First-principles data

Q: What does HSEsol give for Ge₅Se₄Te in C2/m, monoclinic?
A: The computed least direct gap is 0.19 eV, the density is 6.01 g/cm³ and the energy above competing phases is 67 meV/atom.

Q: What does DFT-HSE06 give for Cs₂F₁₄Mg₄Si in C2/m, monoclinic?
A: The computed least direct gap is 9.26 eV.

Task: estimate the DFT-HSE06 result for NaRhP2O7 in P21/c.
Answer: computed least direct gap 3.66 eV

Task: estimate the DFT-HSE06 result for Al₃Ba₂O₁₈Sb₃Sr₄ in I4/mmm, tetragonal.
Answer: computed least direct gap 3.79 eV and computed band gap with spin-orbit coupling 3.79 eV

Task: estimate the DFT-HSE06 result for BaO₅Si₂ in C2/c, monoclinic.
Answer: computed least direct gap 6.57 eV and computed band gap with spin-orbit coupling 6.57 eV

Task: estimate the DFT-r2SCAN result for Ba3SiTeSe4 in I4/mcm.
Answer: computed least direct gap 1.83 eV

Q: What does r²SCAN+U give for BaLa2NiO5 in P-421m?
A: The computed least direct gap is 1.96 eV.

Task: estimate the DFT-HSE06 result for LuCoScSbI2 in R3m.
Answer: computed least direct gap 1.47 eV and computed band gap with spin-orbit coupling 0.99 eV

Q: What does DFT-HSE06 give for Cs₃P₇ in Cm, monoclinic?
A: The computed least direct gap is 2.96 eV and the computed band gap with spin-orbit coupling is 2.91 eV.

Q: What does DFT-HSE06 give for Al₃C₃Y in P6₃/mmc, hexagonal?
A: The computed least direct gap is 1.71 eV.

Q: What does DFT-HSE06 give for Nd₇O₄Se₈V in Pbam, orthorhombic (remark: 4f levels left out)?
A: The computed least direct gap is 2.31 eV.

Q: What does DFT-HSE06 give for CuO₆V₂ in Pbcn, orthorhombic?
A: The computed least direct gap is 2.99 eV.